First-principles data

compound; symmetry; system; method; remark; result
NiS (nickel monosulfide); Fm-3m, #225; (110) surface, film 13.2 angstroms in thickness; DFT-r2SCAN; doubtful: it includes the strain energy of another functional's geometry; surface energy γ 0.88 J/m²
MnPtSb; F-43m; (110) surface, 8.8 Å film; DFT-PBE; -; magnetic moment per atom 1.35 μB/atom